Calculated properties

r²SCAN run on MgAg4Au4 (space group I4/mmm, No. 139) finished: plasma frequency = 7.34 eV, Fermi velocity v_F (rms) = 11.7 ×10⁵ m/s, product of resistivity and mean free path = 11.0 ×10⁻¹⁶ Ω m², lowest plasma frequency ω_p = 6.95 eV, largest intraband plasma frequency = 8.06 eV, resistivity × MFP along the best axis = 9.44 ×10⁻¹⁶ Ω m²
r²SCAN run on MoFePt4 (space group C2/m, No. 12) finished: plasma frequency = 3.18 eV, Fermi velocity v_F (rms) = 3.29 ×10⁵ m/s, product of resistivity and mean free path = 19.0 ×10⁻¹⁶ Ω m², lowest plasma frequency ω_p = 2.12 eV, largest intraband plasma frequency = 4.29 eV, resistivity × MFP along the best axis = 12.2 ×10⁻¹⁶ Ω m²
r²SCAN run on Ba4Pd2Ag5 (space group P2/m, No. 10) finished: plasma frequency = 3.10 eV, Fermi velocity v_F (rms) = 5.38 ×10⁵ m/s, product of resistivity and mean free path = 29.0 ×10⁻¹⁶ Ω m², lowest plasma frequency ω_p = 2.65 eV, largest intraband plasma frequency = 3.71 eV, resistivity × MFP along the best axis = 20.3 ×10⁻¹⁶ Ω m²
r²SCAN run on Ti2NiRhSb2 (space group R3m, No. 160) finished: plasma frequency = 1.08 eV, Fermi velocity v_F (rms) = 1.23 ×10⁵ m/s, product of resistivity and mean free path = 57.0 ×10⁻¹⁶ Ω m², lowest plasma frequency ω_p = 0.50 eV, largest intraband plasma frequency = 1.28 eV, resistivity × MFP along the best axis = 42.2 ×10⁻¹⁶ Ω m²
r²SCAN run on YRuP (space group P-62m, No. 189) finished: plasma frequency = 3.97 eV, Fermi velocity v_F (rms) = 6.15 ×10⁵ m/s, product of resistivity and mean free path = 19.8 ×10⁻¹⁶ Ω m², lowest plasma frequency ω_p = 1.25 eV, largest intraband plasma frequency = 6.64 eV, resistivity × MFP along the best axis = 7.29 ×10⁻¹⁶ Ω m²
r²SCAN run on La6GaSn2 (space group P-62m, No. 189) finished: plasma frequency = 1.53 eV, Fermi velocity v_F (rms) = 2.13 ×10⁵ m/s, product of resistivity and mean free path = 49.2 ×10⁻¹⁶ Ω m², lowest plasma frequency ω_p = 1.31 eV, largest intraband plasma frequency = 1.90 eV, resistivity × MFP along the best axis = 32.3 ×10⁻¹⁶ Ω m²
r²SCAN run on ScVAu4 (space group P4/mmm, No. 123) finished: plasma frequency = 3.27 eV, Fermi velocity v_F (rms) = 5.65 ×10⁵ m/s, product of resistivity and mean free path = 29.9 ×10⁻¹⁶ Ω m², lowest plasma frequency ω_p = 2.04 eV, largest intraband plasma frequency = 3.74 eV, resistivity × MFP along the best axis = 23.9 ×10⁻¹⁶ Ω m²
r²SCAN run on SrLaIr4Ge4 (space group P4/mmm, No. 123) finished: plasma frequency = 3.90 eV, Fermi velocity v_F (rms) = 5.33 ×10⁵ m/s, product of resistivity and mean free path = 18.7 ×10⁻¹⁶ Ω m², lowest plasma frequency ω_p = 3.19 eV, largest intraband plasma frequency = 5.02 eV, resistivity × MFP along the best axis = 11.3 ×10⁻¹⁶ Ω m²
r²SCAN run on Ca2Cu2SbP (space group P-6m2, No. 187) finished: plasma frequency = 0.78 eV, Fermi velocity v_F (rms) = 2.66 ×10⁵ m/s, product of resistivity and mean free path = 267 ×10⁻¹⁶ Ω m², lowest plasma frequency ω_p = 0.49 eV, largest intraband plasma frequency = 0.90 eV, resistivity × MFP along the best axis = 232 ×10⁻¹⁶ Ω m²
r²SCAN run on Ti2Nb8Mo (space group C2/m) finished: plasma frequency = 4.53 eV, Fermi velocity v_F (rms) = 3.35 ×10⁵ m/s, product of resistivity and mean free path = 9.04 ×10⁻¹⁶ Ω m², lowest plasma frequency ω_p = 4.36 eV, largest intraband plasma frequency = 4.71 eV, resistivity × MFP along the best axis = 8.78 ×10⁻¹⁶ Ω m²
r²SCAN run on Rh4Cu2B3 (space group Amm2, No. 38) finished: plasma frequency = 4.95 eV, Fermi velocity v_F (rms) = 6.13 ×10⁵ m/s, product of resistivity and mean free path = 12.7 ×10⁻¹⁶ Ω m², lowest plasma frequency ω_p = 3.31 eV, largest intraband plasma frequency = 5.72 eV, resistivity × MFP along the best axis = 9.36 ×10⁻¹⁶ Ω m²
r²SCAN run on V6RhSi (space group Pm-3, No. 200) finished: plasma frequency = 3.03 eV, Fermi velocity v_F (rms) = 1.97 ×10⁵ m/s, product of resistivity and mean free path = 11.9 ×10⁻¹⁶ Ω m²